Calculations on Ca2AgSi3(111) surface in Fmmm (2 Si termination above 2 Ca) with r2SCAN yield an outer atoms move out from slab middle (Si) of -0.21 Å. With r2SCAN, we obtain for KCdZn2(BO3)2F(11-20) surface in P-31c (O termination above O) a surface energy of 0.91 J/m2. Calculations on RhIn2(111) surface in P4/mmm (RhIn2 termination above RhIn2) with r2SCAN yield a tensile surface stress averaged over directions of 2.4 N/m. Calculations on aluminum dissolved at low concentration in platinum (Pt) in Fm-3m with r2SCAN (remark: it replaces Pt) yield a heat of solution from its element of -2.98 eV, a heat of solution at saturation of 0.08 eV, a change of volume of -2.0 Å³ per solute atom and a strongest binding with a neighbouring vacancy of -0.02 eV. Calculations on Zn2Ni3O8(10-10) surface in P6_3mc (2 O termination above Zn2NiO) with r2SCAN+U yield a surface energy of 2.00 J/m2. With HSE06, we obtain for a random alloy of MoSe1.485Te0.515 in R3m a gaps to the conduction edge at other points (near k = (0.33, 0.33, 0.25)) of 1.49 eV. Calculations on Y6RhSb2(10-10) surface in P-62m (Y termination above Sb) with r2SCAN+rVV10 yield a moment within spheres of topmost atoms (Y) of 0.03 μB. Calculations on interstitial O in AgAlGe2O6 in C2/c with r2SCAN with HSE06 band edges (remark: further charges may be stable) yield a zero phonon line (electron capture at charge -1) of 1.12 eV, a relaxation energy (electron capture at charge -1) of 0.98 eV, a mean phonon energy (electron capture at charge -1) of 59 meV, a lower bound on the Huang Rhys factor (electron capture at charge -1) of 16.7 and a classical barrier to nonradiative capture (electron capture at charge -1) of 0.00 eV. Calculations on neutral v_As in GaAl3As4 in P-43m (As-rich) with r2SCAN yield a formation energy of 4.40 eV. With HSE06, we obtain for S on Sb's site in GeSb4S7 in P21/m (site 2e at 0.84 0.25 0.03) a transition level above valence band (+1/-1) of 0.56 eV and a transition level below conduction band (+1/-1) of 1.07 eV. With r2SCAN with HSE06 band edges, we obtain for v_K in potassium orthostannate (K4SnO4) in P-1 (2i site at (0.26, 0.91, 0.33), under the growth conditions most favorable for the defect) (remark: further charges may be stable) a formation energy with Fermi level in mid gap of 1.20 eV. Calculations on the (110) surface of CaNbO4 in P-1 (ending in O over O and CaNb, from the bulk band edges) with r2SCAN yield an ionization potential of 6.42 eV. With r2SCAN+rVV10, we obtain for Cd5SeS4 in R3m a calculated least direct gap of 1.16 eV. Calculations on H_i in SrCuTeF in P4/nmm with r2SCAN with HSE06 band edges yield a transition level above valence band (+1/0) of 0.62 eV, a transition level below conduction band (+1/0) of 1.92 eV, a transition level above valence band (0/-1) of 0.88 eV and a transition level below conduction band (0/-1) of 1.67 eV. With r2SCAN+rVV10, we obtain for a random solid solution of TiTe1.485S0.515 in P-3m1 a volume of 25.8 Å³/atom. With HSE06, we obtain for the (Cl_Te + v_Te) complex in zinc telluride (ZnTe) in F-43m (remark: v_Te can rearrange into a lower defect) a binding energy (positive if they attract) (Cl_Te(+1) + v_Te(+2) → Cl_Te–v_Te(+3)) of -0.52 eV. With r2SCAN with HSE06 band edges, we obtain for Mg on Cu's site in BiCu3S3 in P212121 (site 4a at 0.06 0.17 0.6) a transition level above valence band (+1/-1) of 1.49 eV and a transition level below conduction band (+1/-1) of 0.22 eV. With r2SCAN, we obtain for a random alloy of Ba2Ir0.733Sn0.267O4 in I4/mmm a formation energy of -2.26 eV/atom. Calculations on diffusion of interstitial Fe in bulk 2H-molybdenum disulfide (q = +1, unpaired electrons: 3) with RPA+ on HSE06's orbitals (remark: The program warned of gap_may_close; this method missed its lab check) yield a migration barrier (within the (0 0 1) plane) of 0.35 eV. Calculations on AlRhO3(0001) surface in P6_3/mmc (half a layer of AlO termination above O) with r2SCAN yield a surface energy of 1.88 J/m2. With r2SCAN, we obtain for a vacancy of Si next to interstitial H in Si2N2O in Cmc21 (remark: the host may rearrange around v_Si–H_i(-1); the host may rearrange around v_Si(-2); v_Si can rearrange into a lower defect) a binding energy (positive if they attract) (v_Si(-2) + H_i(+1) → v_Si–H_i(-1)) of 3.45 eV. Calculations on ScSBr in Pmmn with r2SCAN+rVV10 yield an exfoliation energy of 13.7 meV/Å², an exfoliation energy of 44 meV/atom, a layer ionisation energy of 7.01 eV and a layer electron affinity of 4.51 eV. With HSE06, we obtain for F on O's site in Ba2Bi2O5 in P21/c (site 4e at 0.31 0.73 0.96) a transition level above valence band (+1/0) of 2.09 eV, a transition level below conduction band (+1/0) of 0.91 eV, a transition level above valence band (0/-1) of 2.25 eV and a transition level below conduction band (0/-1) of 0.76 eV. Calculations on the (011) surface of AgInSeS in I212121 (ending in Ag over Se, from the bulk band edges) with HSE06 yield an ionization potential of 6.02 eV. With r2SCAN with HSE06 band edges, we obtain for Al_Mg in MgCdO2 in R3m (at the chemical potential limit most favorable to the defect) a formation energy with Fermi level at valence band top (charge +1) of -2.06 eV and a formation energy with Fermi level at valence band top (charge 0) of 0.06 eV. With r2SCAN with HSE06 band edges, we obtain for v_O in HfTi3O8 in P-1 (2i site at (0.42, 0.63, 0.65), under the growth conditions most favorable for the defect) (remark: further charges may be stable) a formation energy with Fermi level at valence band top (charge +2) of -5.21 eV and a formation energy with Fermi level at valence band top (charge +1) of -2.06 eV. Calculations on eta-carbide-type Ti4Ir2O(111) surface (TiO3 termination above 3 Ti and, on the other side, 3 Ti termination above 3 Ir) with r2SCAN yield a mean surface energy of 2.25 J/m² and a mean tensile surface stress averaged over directions of 1.8 N/m. With r2SCAN, we obtain for neutral v_Ti in HfTi7N8 in Fm-3m (Wyckoff position 24d at (0, 0.25, 0.25), in the Ti-rich limit) a unrelaxed formation energy of 3.66 eV and a change of net moment of 0.0 μB. With HSE06, we obtain for Al_Ca in Ba2CaAl2P4 in C2/m a transition level above valence band (+1/0) of 1.00 eV and a transition level below conduction band (+1/0) of 0.02 eV. With r2SCAN with HSE06 band edges, we obtain for Sc on Mg's site in MgSO4 in Cmcm a transition level above valence band (+1/-1) of 5.29 eV, a transition level below conduction band (+1/-1) of 2.50 eV, a transition level above valence band (-1/-3) of 7.18 eV and a transition level below conduction band (-1/-3) of 0.61 eV. With HSE06, we obtain for the (Li_Zn + N_Se) complex in sphalerite zinc selenide (remark: the host may rearrange around Li_Zn–N_Se(+1)) a binding energy (positive if they attract) (Li_Zn(-1) + N_Se(-1) + 3 h⁺ → Li_Zn–N_Se(+1)) of 0.71 eV. Calculations on H_i in Li3DySb2 in P-3m1 (at the chemical potential limit most favorable to the defect) with r2SCAN with HSE06 band edges yield a formation energy with Fermi level at valence band top (charge +1) of 2.04 eV, a formation energy with Fermi level at valence band top (charge 0) of 1.50 eV and a formation energy with Fermi level at valence band top (charge -1) of 1.51 eV.